Simulation summary

Q: What does PBEsol give for a neutral In-on-P antisite in In5GaP4Sb2 [C222] (24-atom cell, from the pure elements) (remark: doubtful: it relaxed to a cell whose proportions differ from the given one's by over 8%)?
A: The formation energy E_f is 1.83 eV.